| formula | space group | system | functional | DOS near E_F (about ±0.2 eV) [states/eV per atom] |
|---|---|---|---|---|
| Mo2TaTi | Cmcm, orthorhombic | (001) slab, 6.7 Å thin film | r²SCAN+SOC | 0.980 |
| AsBaSb | P21/m, monoclinic | (010) slab, 4.3 Å thin film | r²SCAN+SOC | 1.093 |